With MACE-MPA-0 (machine-learned potential), we obtain for the point defect Va_Cu (q = 0) in AuCu4 [#12] (supercell size: 30 atoms, chemical potential limit: Au-rich) an E_f of 0.79 eV.
Calculations on the point defect Va_Ge (q = 0) (site 3 of 4) in ordered Sn0.125Ge0.875 [#115] (supercell size: 32 atoms, chemical potential limit: Ge-rich) with SG4 (remark: doubtful: it includes the strain energy of another functional's geometry) yield an E_f of 2.25 eV.
With r²SCAN, we obtain for a (100) slab of TaRh2Zn [#139] (film thickness 4.1 Å) a surface energy of 2.34 J/m^2.
Calculations on a (110) slab of MgSnBi2 [#122] (film thickness 11.9 Å) with PBEsol+D3(BJ) yield an electron affinity (EA) of 4.19 eV.
Calculations on a nanosheet of ordered ZrS1.75Se0.25 [#8] (2L) with HSE06+D3 yield a calculated band gap Eg of 1.75 eV.
With MVS, we obtain for a (110) slab of TiAl8 [#139] (film thickness 12.2 Å) a work function Φ of 4.30 eV.
With GGA-PBEsol, we obtain for MoSi3C4 [Pmm2] a density of states within about 0.4 eV of the Fermi energy of 0.314 states/eV per atom.
With HSE, we obtain for the (110) surface of CaYPt2 [Amm2] (10.0 Å film) (remark: doubtful: it includes the strain energy of another functional's geometry) a surface energy of 0.91 J/m^2.
Calculations on As substituting for Se (site 4 of 4) in AlSe [P63mc] (1 in 24) with DD-RSH-CAM yield a calculated largest spacing between adjacent energy levels near the Fermi level of 0.927 eV, a net spin magnetic moment per cell of 1 μ_B and a largest on-site spin moment of 0.241 μ_B.
With GGA-PBEsol, we obtain for a (100) slab of SrPdAgAs2 [#129] (film thickness 4.4 Å) a work function Φ of 3.88 eV.
With r2SCAN+D4, we obtain for a neutral As vacancy (next to 6 Ca and 3 Cu) in CaCuAs [P31m] (27-atom cell, from the pure elements) an E_f of 3.93 eV.
With HSE, we obtain for a (110) slab of Rh3Ni [#47] (film thickness 8.6 Å) a density of states within about 0.2 eV of the Fermi energy of 0.878 states/eV per atom.
Calculations on Nb2MoReSe8 [#25] with r2SCAN+rVV10 yield a density of states within about 0.4 eV of the Fermi energy of 0.518 states/eV per atom.
With GGA-PBEsol, we obtain for YAuAgIn [#216] a V/N of 20.3 Å³ per atom.
Calculations on a nanosheet of Sc2SbAsSTe5 with HSE (remark: doubtful) yield a valence band maximum below the vacuum level of 5.29 eV.
With SG4, we obtain for Y2Ag2Mg3 [C2/m] a V/N of 22.8 Å³ per atom.
With SOGGA, we obtain for a (100) slab of CoAlGe [#129] (film thickness 11.7 Å) (remark: doubtful: it includes the strain energy of another functional's geometry) a surface energy of 1.72 J/m^2.
Calculations on Cu2MoCl6 [#146] with rVV10 yield an elastic constant C13 of 11.01 GPa, an elastic constant C33 of 34.44 GPa, an elastic constant C44 of 5.11 GPa, a largest on-site spin moment of 1.649 μ_B and a Poisson's ratio νH in the Hill approximation of 0.374.
Calculations on the point defect Va_Zn (q = 0) (site 4 of 4) in ordered Mg0.5Zn0.5S0.875Se0.125 [#6] (periodic cell with 32 atoms) with HSE yield a calculated largest spacing between adjacent energy levels near the Fermi level of 1.767 eV, a calculated energy gap between occupied and unoccupied states of 0.992 eV, a net spin magnetic moment per cell of 2 μ_B and a largest on-site spin moment of 0.511 μ_B.
With r2SCAN+rVV10, we obtain for V6CrRu5 [Immm] a ΔEf of -0.29 eV/atom.
With GGA-PBEsol, we obtain for the point defect Va_Si (q = 0) in Ti3Ta3C4Si2 [#164] (48-atom cell, chemical potentials of the pure elements) an E_f of 2.16 eV.
With HSE, we obtain for ordered Sr0.5Ca0.5Te2 [#125] an a-axis length of 6.942 Å, a lattice parameter c of 8.239 Å, a mass density of 5.337 g cm⁻³, an average nearest-neighbor distance of 2.974 Å and a separation of the closest pair of atoms of 2.771 Å.
With optB86b-vdW, we obtain for the point defect Cu_Pd (q = 0) (site 1 of 7) in Pd14CuBi [#38] (periodic cell with 32 atoms) a density of states within about 0.4 eV of the Fermi energy of 1.308 states/eV per atom.
Calculations on YSc2Sb3 [#139] with r2SCAN+SOC (remark: doubtful: it includes the strain energy of another functional's geometry) yield a ΔEf of -1.21 eV/atom.